First-principles data

Q: What does BLYP give for K5CuSb2(10-10) surface (#166) (5.1 Å film) (remark: doubtful: it includes the strain energy of another functional's geometry)?
A: The specific surface energy is 0.30 J/m^2.

Q: What does r2SCAN give for a Cr(Mo)^0 center (next to 2 Cr, 8 Ir and 2 Mo) in Mo2CrIr5 (#38) (32-atom cell)?
A: The D(E) averaged from about 0.4 eV below to about 0.4 eV above E_F is 0.674 states/eV per atom.

Q: What does PBEsol+D3(BJ) give for BaZnO2(010) surface (#33) (3.7 Å film) (remark: doubtful: it includes the strain energy of another functional's geometry)?
A: The specific surface energy is 0.91 J/m^2.

Q: What does PBEsol give for Ta4Pt (#87)?
A: The atomic volume is 17.1 Å^3/atom.

Q: What does LAK give for a Rh(i)^0 center in Sc2Rh5P2 (#123) (36-atom cell)?
A: The D(E) averaged from about 0.4 eV below to about 0.4 eV above E_F is 0.419 states/eV per atom.

Task: estimate the PBEsol result for YCo2BGe (#107) (remark: without LO-TO splitting).
Answer: highest optical phonon frequency at Γ 506 cm^-1

Q: What does PBEsol give for the (001) surface of Nb3N (Pnma) (8.1 Å film)?
A: The work function φ is 3.66 eV.

Q: What does r2SCAN give for the (110) surface of Ti5Mo3 (P4/mmm) (9.0 Å film)?
A: The average nearest-neighbor distance is 2.588 Å, the slab thickness between the outermost nuclei is 6.672 Å and the shortest interatomic distance is 2.558 Å.

Task: estimate the r2SCAN result for an Au(Ru) center (next to 6 Ru and 8 Ti) in ScTi2Ru3 (#123) (1 in 12) (remark: doubtful).
Answer: D(E) averaged from about 0.4 eV below to about 0.4 eV above E_F 0.306 states/eV per atom

Task: estimate the r2SCAN+D3(BJ)-ATM result for I substituting for Te (site 1 of 2) in Li2In2STe3 (C2) (1 in 12).
Answer: calculated maximum bandgap in the neighbourhood of the Fermi energy 1.567 eV and calculated E_gap (HOMO-LUMO) 0.000 eV

Q: What does SCAN+rVV10 give for a N(B) center in Nb3B2 (#127) (1 in 12)?
A: The D(E) averaged from about 0.4 eV below to about 0.4 eV above E_F is 0.276 states/eV per atom.

Task: estimate the LDA result for InSb3S2Te4 (#6).
Answer: calculated electronic band gap 0.26 eV

Q: What does HLE17 give for a (100) thin film of BaCuSF (about 8 Å thick, with H for the outermost F)?
A: The ionization energy is 4.91 eV.

Task: estimate the r2SCAN+rVV10 result for Ag2TcI6 (#148).
Answer: a-axis lattice constant 7.257 Å and c 18.72 Å

Task: estimate the HISS+SOC result for a two-dimensional crystal of TlGeF2Br (#11) (3 layers) (remark: doubtful: the cell may not be fully relaxed).
Answer: E_vac − E_CBM 2.96 eV

Q: What does r2SCAN give for a B(C) center (site 2 of 3) in Ti4W4C5 (#160) (1 in 10)?
A: The ΔE_sub is 0.41 eV.